IrO2 (P42/mnm), Pd migration by the vacancy mechanism, on Ir's site, paired with a vacancy of Ir
functional: optB86b-vdW on r2SCAN geometries
remark: the same calculation in r2SCAN missed its lab check; a structure wasn't relaxed in its final electronic state
activation energy of diffusion at a fixed vacancy concentration: 4.24 eV